First-principles data

InZr₄SiC₂ in P-6m2, #187 by OFR2 (remark: doubtful: it includes the strain energy of another functional's geometry) -> formation energy per atom -0.85 eV/atom
Ga₂V₃N in P4₁32, #213 by HSE06 (remark: doubtful: it includes the strain energy of another functional's geometry) -> formation energy per atom -0.69 eV/atom